Computed values

At the r²SCAN+rVV10 level, a surface Si atom (bonded to 3 N, and to O of the adsorbate; 0.2 Å below the adsorbate-free surface's top heavy atom; one of 2 alike) beside reacted hexafluoroacetylacetone (enol) (split into C5HF6O2 (on N and Si) and H (on N)) on bare β-Si₃N₄ (0001) surface (at a coverage of 0.67/nm²) (remark: the surface is metastable, as it has a lower form; other products may be lower) shows a shortest Si–N bond length of 1.69 Å, a longest Si–N bond length of 1.79 Å and a Si–O(ads) bond length of 1.63 Å.